Calculated properties

Rb2PtCl6 (space group Fm-3m), on the lattice of K2PtCl6 | TASK | theoretical energy band gap 2.34 eV
tetragonal ordered Hf$_{0.5}$Zr$_{0.5}$O$_{2}$ (space group P$\bar{4}$m2), +2.4% equibiaxial strain in (001) | r2SCAN | elastic strain energy 22.55 meV/atom | average in-plane normal stress (+ tensile, − compressive) 13.40 GPa
Sr2HfPbO6 (space group P4/mmm) | r2SCAN | formation enthalpy -2.72 eV atom⁻¹
cubic ScS (space group Fm$\bar{3}$m), lattice parameters set to LaS values | LDA | elastic constant C$_{44}$ 22.36 GPa | isotropic Poisson ratio (VRH) 0.042
trigonal MnZnS$_{2}$ (space group P$\bar{3}$m1) | optB88-vdW (remark: not the ground state) | total magnetic moment per atom 1.23 μB per atom
tetragonal SrCaRu$_{2}$O$_{6}$ (space group I$\bar{4}$2m), uniaxial strain ε = -2% along [100] | PBEsol | D(E) averaged from about 0.2 eV below to about 0.2 eV above E$_{F}$ 0.894 states/eV per atom
WMoS2Se2 (space group Pm), -4.5% biaxial strain in the (001) plane | GFN1-xTB (tight binding) (remark: doubtful: it relaxed to a cell whose proportions differ from the given one's by over 8%) | conduction-band effective mass 0.54 m₀
monoclinic CdAlS$_{2}$Cl (space group P2/m), pressurized to 1.5 GPa | LDA | directional harmonic mean hole mass ⟨1/m$_{h}$*⟩⁻¹ 0.810 m₀
BiRuFe2O6 (space group R3) | PBEsol | atomic volume 11.4 A^3/atom
4H-SiC, -1.5% (10$\bar{1}$0) biaxial strain, out-of-plane dimension fixed | PBE | conduction-band effective mass 0.35 m₀ [observed: unstrained SiC (4H, P63mc): electron mass 0.36 m_e (300 K)]
trigonal WSiC$_{2}$ (space group P3m1) | PBEsol | atomic volume 11.6 A^3/atom
hexagonal CsNiCl$_{3}$ (space group P6$_{3}$/mmc), +2.4% strain along [0001], no Poisson relaxation | vdW-DF-cx | total magnetic moment per atom 0.40 μB per atom